Compound  Symmetry  System  Method  Remark  Result
K2HfTaO6  Fm-3m  neutral N interstitial, 40-atom cell  r2SCAN+D3(BJ)-ATM  -  DOS near EF (about ±0.4 eV) 0.231 states/eV per atom
TiW  #146  neutral H interstitial (H_{i}), 32-atom supercell  DFT-r2SCAN  doubtful: the average over energy may be far from the value at the Fermi level itself, and can even change the other way  DOS near EF (about ±0.4 eV) 0.892 states/eV per atom
Ba3Sr3Ir3AlGa2  #8  -  optB86b-vdW  doubtful: it includes the strain energy of another functional's geometry  E_f -0.43 eV atom⁻¹
Pd2Cu  I4/mmm  -  HISS  -  DOS near EF (about ±0.2 eV) 0.361 states/eV per atom; ⟨vF⟩ 8.270 10⁵ m/s
Sn3TeSe3  #11  neutral Se-on-Sn antisite defect (SeSn) (next to 4 Se and 2 Te), 28-site supercell, all Δμ = 0 relative to the elemental phases  BEEF-vdW  doubtful: it includes the strain energy of another functional's geometry  ΔEf 1.05 eV
ScHfSb  #129  Mg substituting for Sc (MgSc), 1 in every 8 substituted  vdW-DF2  -  substitution energy E_sub 0.60 eV
Sn3GeSi2  #8  neutral Ge-on-Sn antisite defect (GeSn) (next to 1 Ge and 3 Sn), 36-site supercell, all Δμ = 0 relative to the elemental phases  DFT-PBEsol  -  ΔEf 0.00 eV
Zr3AlO  #63  -  GAM  -  DOS near EF (about ±0.4 eV) 0.576 states/eV per atom
L21 MnCo2Si  -  Pd substituting for Si (PdSi), 1 in every 8 substituted  MS-PBEl  doubtful: it includes the strain energy of another functional's geometry  substitution energy E_sub 2.84 eV
Mo2Ir3Rh3  #187  Cu substituting for Ir (CuIr), 1 in every 9 substituted  DFT (LDA)  -  DOS near EF (about ±0.4 eV) 0.766 states/eV per atom
LaPd8In2  #2  (010) slab, 12.3 Å thick film  DFT-r2SCAN  -  work function φ 4.55 eV
InAl3P2As2  R3m  Si substituting for P (next to 1 Al and 3 In), 1 in 8  DFT-PBEsol  doubtful: the moment doesn't fit the electron count, so bands are partly filled on this k-mesh  total spin moment per cell 0.556 μ_B; largest on-site spin moment 0.113 μ_B
Cs2VF2Br4  I4/mmm  -  DFT-HSE06  -  theoretical VBM–CBM gap 2.59 eV
Sn2Si6C7Ge  #160  neutral Ge self-interstitial (Ge_{i}), 48-site supercell, all Δμ = 0 relative to the elemental phases  DFT-HSE06  doubtful: it includes the strain energy of another functional's geometry  ΔEf 2.27 eV
BaScCuTe2Se  Cmc21  -  MACE-MPA-0 (machine-learned potential)  -  shear sound speed (polycrystalline) 1.946 km s⁻¹; θD^el 211.1 K
La2Pt2Si3Ge  #38  -  BEEF-vdW  doubtful: it includes the strain energy of another functional's geometry  E_f -0.97 eV atom⁻¹